DFT results

A (001) slab of KHf₂Ti₂N₅ (C2/m, no. 12) was studied in DFT (PBEsol), where its surface energy γ equals 0.26 J m-2. ScWC₂ (R-3m, no. 166) was studied in r2SCAN meta-GGA, where its V/N equals 11.1 Å³ per atom. Ni8CrNb15O48 (P1) was studied in r²SCAN+U, where its density equals 5.59 g/cm^3 and its decomposition energy ΔEd (compound minus competing phases) equals 28 meV per atom. NaCuTe (P2₁3, no. 198) was studied in r²SCAN+rVV10, where its net magnetic moment μ equals 0.00 Bohr magnetons per atom. Within r²SCAN+rVV10, a (10-10) slab of PdXe₃₅ (P-6m2, no. 187) is found to have a surface energy γ of 0.08 J m-2. Within r2SCAN meta-GGA, Ba₄Ir₆O₁₉ (I23, no. 197) is found to have a net magnetic moment μ of 0.00 Bohr magnetons per atom. A (010) slab of SrWO₄ (P2₁/c, no. 14) was studied in r²SCAN+rVV10, where its surface energy γ equals 0.54 J m-2. BaB₂S (P4/nmm, no. 129) was studied in r²SCAN+rVV10, where its E_form equals -1.24 eV atom⁻¹. Si₇C₇H (P-3m1, no. 164) was studied in r²SCAN+rVV10, where its density equals 3.04 g/cm^3, its decomposition energy ΔEd (compound minus competing phases) equals 27 meV per atom and its cohesion energy equals 6.29 eV atom⁻¹. Within r2SCAN meta-GGA, NiGeAs (Pmn2₁, no. 31) is found to have a bulk modulus B of 122 GPa. Hg₂GeTe₂Se₂ (C2, no. 5) was studied in r²SCAN+rVV10, where its bulk modulus B equals 34 GPa. Na₂CaAl₂SiO₄(PO₄)₂ (Cc, no. 9) was studied in HSE06 hybrid DFT, where its theoretical smallest direct band-gap energy Eg,dir equals 6.77 eV.